First-principles data

tetragonal SbVO₄ (space group #119) / SevenNet-0 (machine-learned potential) (remark: not the ground state) / bulk modulus K 137 GPa
trigonal TiSe₂ (space group #164), lattice fixed to that of HfSe₂ / LDA / bulk modulus K 19 GPa
orthorhombic TaNbN₂ (space group #25) / GGA-PBE / bulk modulus K 323 GPa
orthorhombic ZrRuSi₂ (space group #31) / PET-OMat-S (machine-learned potential) / bulk modulus K 170 GPa